First-principles data

[AM05] La7In [Fm-3m], +4.5% uniaxial strain along [110]: density of states within about 0.2 eV of the Fermi level = 1.284 states/eV per atom, energy relative to the unstrained cell = 8.416 meV/atom, uniaxial stress, positive in tension = 1.614 GPa
[TM] Ta8MnMo [P-1], at 10 GPa: density of states within about 0.2 eV of the Fermi level = 0.880 states/eV per atom
[AM05] orthorhombic Zr3Sn [Pmmn, No. 59]: density of states within about 0.2 eV of the Fermi level = 0.844 states/eV per atom
[OFR2] tetragonal TaAl [P4/nmm, No. 129]: density of states within about 0.2 eV of the Fermi level = 0.613 states/eV per atom, mean Fermi velocity = 4.823 10⁵ m/s
[AM05] orthorhombic HfV3N2 [Amm2, No. 38]: density of states within about 0.2 eV of the Fermi level = 0.863 states/eV per atom
[revTPSS] tetragonal CsZn4BiAs2 [P4/mmm, No. 123], uniaxial strain ε = +2% along [001]: density of states within about 0.2 eV of the Fermi level = 0.126 states/eV per atom
[WC] Ag2NiSn [P4/mmm]: density of states within about 0.2 eV of the Fermi level = 0.485 states/eV per atom, mean Fermi velocity = 6.775 10⁵ m/s
[r²SCAN+rVV10] trigonal Sn2PtS3Te3 [P3m1, No. 156]: density of states within about 0.2 eV of the Fermi level = 0.210 states/eV per atom